With ωB97M-V/C-PCM//B3LYP-D4, we obtain for the aqueous reaction CH6O6Si4 (SMILES C[Si]12O[SiH]3O[SiH](O[SiH](O3)O1)O2) + H3PO4 → CH9O10PSi4 (SMILES C[Si]1(OP(=O)(O)O)O[SiH]2O[SiH](O)O[SiH](O2)O1) (undissociated molecules at 1 mol/L in pure water, no explicit solvent) (remark: checked against only a few measurements) a reaction free energy at 25 °C of -50.6 kJ/mol.
With r2SCAN-D4/SMD//B3LYP-D4, we obtain for the acid hydrolysis of the Si–C bond in Si(OH)3-CH2SiH3 (a cluster model of SiC or SiCO) by H3O⁺ in aqueous solution (1 further explicit water, etchant at 1 mol/L, dissociative path) (remark: this method missed its lab check; the change with temperature is unreliable; with so few waters the separated reactants lie too high, so the etchant seems too reactive) a log10 k (Eyring, per bond, k in s⁻¹, 80 °C, 1 M etchant) of -9.1 and a log10 k (Eyring, per bond, k in s⁻¹, 160 °C, 1 M etchant) of -6.5.
With LAK on r2SCAN geometries, we obtain for an O atom (bonded to 2 In and 2 Zn at 2.03 to 2.32 Å) in amorphous 1:1:2 indium-gallium-zinc oxide (quenched structure 4, no defects) (remark: such values missed their lab check; a learned potential made the glass; the sign means little, as η is near 1) a ¹⁷O C_Q of -2.00 MHz.
With rev-vdW-DF2, we obtain for a bilayer of WSSe (Se-W-S from the bottom) on MoSe2 in AbA BaB stacking (sites lettered from the bottom, anions in capitals, strained to a common lattice) (remark: not checked against measurements) a ΔV (top vacuum − bottom vacuum) of -675.6 mV, a rigid-layer shear (C) mode frequency of 17.8 cm-1 and a layer-breathing mode (LBM) frequency for rigid layers of 29.7 cm-1.
Calculations on C bound to the Al vacancy in RuAl (ruthenium aluminide) (space group Pm-3m) (C coordinated by 4 Ru and 1 Al, vacancy formation energy included, C from CH4 releasing H2, removed Al referenced to elemental Al) with r2SCAN meta-GGA (remark: not checked against measurements) yield an E_sol (no ZPE) of 5.31 eV and an E_sol (with ZPE) of 4.74 eV.
With transition-state theory on RPBE//r2SCAN+rVV10, we obtain for the reaction Cl* + H* → HCl(g) (recombinative desorption; both atoms leave one Si atom) with both atoms from the first of two neighbouring top atoms that aren't dimerised (SiH-Cl and SiH-H) on otherwise hydrogen-covered silicon (001)-(2×1) surface (cell cross-section 2.36 nm² parallel to the surface) (remark: r2SCAN+rVV10 missed its lab check on barriers) a log10 of the rate constant in s⁻¹ at 400 °C of -3.0, a log10 of the rate constant in s⁻¹ at 600 °C of 0.9, a log10 of the rate constant in s⁻¹ at 800 °C of 3.3 and a log10 of the rate constant in s⁻¹ at 1000 °C of 5.0.
Calculations on the reaction O-H* + TiCl4 → O-TiCl3* + HCl at a full inhibitor layer of bis(dimethylamino)dimethylsilane (bound by SiMe2(NMe2)2 + H* → SiC4H12N* + C2H7N; 2.1 per nm²) on a-SiO2 with a surface OH coverage of 4.1 per nm² (supercell area 1.45 nm², p_gas = 10 Pa) with transition-state theory on rev-vdW-DF2//r2SCAN+rVV10 (remark: not checked against measurements; one patch of a glass that a learned potential made; the slab has a lower form; with estimated vibrations) yield an Arrhenius Ea of the reaction from the adsorbed state at 250 °C of 0.53 eV, a log10 of the surface reaction rate constant relative to the adsorbed state, k in s⁻¹, T = 250 °C of 8.0, a log10(k_rev/s⁻¹) at 250 °C of 10.7 and a log10 of the fraction of impinging molecules that react at 250 °C of -5.9.
Calculations on gaseous MoH(CO)4⁺ (singlet, cation of: tetracarbonylhydridomolybdenum) with PBE0-D3(BJ)//ωB97X-D3(BJ) yield an E(triplet) − E(singlet) of 0.51 eV.
Calculations on the Cl-transfer step from adsorbed SiCl3 to the Rh(111) surface, SiCl3* → SiCl2* + Cl* with harmonic transition-state theory on optB88-vdW//rev-vdW-DF2 (remark: the same calculation in rev-vdW-DF2 missed its lab check on barriers) yield a log10(k1/s⁻¹), forward step, T = 200 °C of 11.0, a log10(k1/s⁻¹), forward step, T = 300 °C of 11.2, a log10(k1/s⁻¹), forward step, T = 400 °C of 11.4 and a log10(k_rev/s⁻¹) at 300 °C, per site at unit coverages of 5.6.
With one-shot HSE06 on r2SCAN+rVV10 orbitals and geometries, we obtain for a freestanding (010)-oriented Hf0.5Zr0.5O2 thin film 6 cation layers thick, cut from the ferroelectric orthorhombic Pca2_1 phase (polarization along the c axis, alternating Hf/Zr layers, coverage of 1 HCl per 27 Å² on each surface) (remark: this method missed its lab check; sensitive to the arrangement of H; the k-mesh can miss a band edge) an ionization energy from the bulk VBM averaged over both surfaces of 9.02 eV.
Calculations on the reaction Ru(acac)2(CO)2(g) + 3 N2H4(g) → Ru(s) + 6 HCN(g) + 6 CO(g) + 10 H2(g) (acac: acetylacetonate) with ωB97M(2) with measured sublimation enthalpies (remark: the same calculation in ωB97M-V missed its lab check) yield an enthalpy of reaction at 298 K of 10.38 eV.
Calculations on C11b Ni2Ta (structure optimized with r2SCAN) with PBEsol + Boltzmann transport with a constant mean free path (remark: not checked against measurements; the lattice has imaginary phonons at 295 K in one or more functionals) yield a transverse Lorentz-force magnetoresistance Δρ/ρ (mean over three axes, B × MFP = 100 T nm) of 0.28 %, a transverse Lorentz-force magnetoresistance Δρ/ρ (mean over three axes, B × MFP = 1000 T nm) of 17 %, a longitudinal orbital MR (three-axis average, field × mean free path = 100 T nm) of 0.15 % and a longitudinal orbital MR (three-axis average, field × mean free path = 1000 T nm) of 8.7 %.
Calculations on the reaction HF(g) → HF(surface, split or whole) on hydroxylated monoclinic HfO2(-111), with 2.3 terminal OH and 2.3 bridging OH per nm², after adsorbing 3.1 HF per nm² (1.31 nm² cell) with HSE06//r2SCAN+rVV10 (remark: not checked against measurements) yield a cumulative average reaction energy up to this coverage, starting from zero of -1.59 eV and a mean differential reaction energy over the coverage step from 1.5 per nm² to this coverage of -1.52 eV.
Calculations on an O atom (bonded to 2 Si at 1.59 to 1.74 Å with an angle of 125°; 3.4 Å from the defect's centre; 1.4 Å into the amorphous SiO2 from the interface) at an O vacancy with added F (charge -1; 3.8 Å into the amorphous SiO2 from the interface) in a stack of SiO2 on Si0.75Ge0.25(001) strained to Si with r2SCAN ΔSCF on HSE06 geometries (remark: atoms' shifts narrowly missed their lab check; one small model of the interface; the alloy is an ordered stand-in) yield an EB − ⟨EB⟩ for O 1s (average taken inside the amorphous SiO2 without the defect) of -2.05 eV.
With HSE06 hybrid DFT, we obtain for an unsaturated bond on a Ge atom bonded to three other Ge atoms, close to the interface of GeO2 on Ge(001) (1.5 Å from interface 2 on the Ge side) (remark: one site in one model; one charge is only metastable; this method failed its lab check on Si and SiC) a vertical charge transition level above the Ge VBM (charge +1 → 0) of -0.25 eV, a reorganisation energy released in charge state 0 after vertical charge transition from +1 of 0.25 eV and an offset ΔQ of the potential energy minima in the configuration coordinate diagram, +1/0 of 4.0 amu^½ Å.
With r2SCAN+rVV10, we obtain for the etch step HF(g) → F (on 1 Ti) + H (on 1 O) (HF splitting its H-F bond, starting over Ti and O) on hydroxylated anatase TiO2(001), with 4.7 terminal OH per nm² (simulation cell with a 1.28 nm² cross-section parallel to the surface) a F-H separation at the saddle point (bond broken in the reaction) of 1.16 Å and a lower bound on the barrier's imaginary frequency along the reaction coordinate at the transition state of 542 cm-1.